- freestanding Hf0.5Zr0.5O2 membrane with (101) faces and 5 cation layers, derived from the tetragonal P42/nmc polymorph, indexed using lattice parameters 3.6, 3.6 and 5.2 Å, alternating planes of hafnium and zirconium, uptake of 1 HCl per 45 Å² cell on each face: PBEsol on r²SCAN+rVV10 geometries (remark: not checked against measurements) surface energy σ (mean of both faces, relative to the crystal and free HCl at 0 K) 0.53 J/m^2, formation energy relative to monoclinic P21/c bulk and gas-phase HCl at 0 K 257.0 meV per cation, E(parent bulk) − E(monoclinic P21/c bulk) 106.6 meV per cation, binding energy per adsorbed HCl relative to the pristine film (negative for favorable binding) -1.921 eV
- a free-standing (110) film of 8 cation layers cut from polar orthorhombic (Pca21) ZrO2, polar axis c, 1×2 cell, bare: r²SCAN on r²SCAN+rVV10 geometries (remark: not checked against measurements) surface energy σ (mean of both faces) 1.65 J/m^2, relative energy ΔE referenced to monoclinic P21/c bulk 529.4 meV per cation, E(parent bulk) − E(monoclinic P21/c bulk) 50.0 meV per cation, magnitude of the vacuum-level offset between the two faces 0.00 eV
- isolated slab with 4 metal-atom layers built from bulk P21/c HfO2 in the (001) orientation, pristine surface: r²SCAN+rVV10 (remark: not checked against measurements) surface energy σ (mean of both faces) 2.00 J/m^2, relative energy ΔE referenced to monoclinic P21/c bulk 823.3 meV per cation, magnitude of the vacuum-level offset between the two faces 0.00 eV
- a free-standing (101) film of 6 cation layers cut from rutile (P42/mnm) SnO2, with 1 HCl taken up on each face per 27 Å² cell: PBEsol on r²SCAN+rVV10 geometries (remark: not checked against measurements) surface energy σ (mean of both faces, relative to the crystal and free HCl at 0 K) 0.39 J/m^2, 0 K formation energy E_f relative to bulk rutile (P42/mnm) and HCl(g) 110.3 meV per cation, binding energy per adsorbed HCl relative to the pristine film (negative for favorable binding) -1.980 eV